First-principles data

## pristine Ru(0001) against a methylated amorphous SiO2 model of SiOCH bearing 2.8 Si-CH3 and 1.4 OH groups per nm², initial uptake of tricarbonyl(1,3-cyclohexadiene)ruthenium after the inhibitor acetylacetone (enol) (100 Pa; a full layer wherever it stays), at 10 Pa precursor
transition-state theory on r2SCAN+rVV10 (no better than guessing on published processes) results
remark: this method missed its lab check on sticking probabilities; first steps on ideal surfaces, not a film's selectivity; one patch of a glass that a learned potential made; the limits are for a further step that takes 1 s or no time; the slab may have a lower form; this approach missed its lab check on selectivity; uptake on Ru(0001) is rough
lower estimate of log10 of the relative uptake rate, Ru(0001) vs. SiOCH, at T = 150 °C: -0.5
lower estimate of log10 of the relative uptake rate, Ru(0001) vs. SiOCH, at T = 250 °C: -0.4
lower estimate of log10 of the relative uptake rate, Ru(0001) vs. SiOCH, at T = 350 °C: -0.2
maximum log10 ratio of uptake rates, Ru(0001) over SiOCH, at 150 °C (upper bound): 0.5
maximum log10 ratio of uptake rates, Ru(0001) over SiOCH, at 250 °C (upper bound): 1.7
maximum log10 ratio of uptake rates, Ru(0001) over SiOCH, at 350 °C (upper bound): 1.3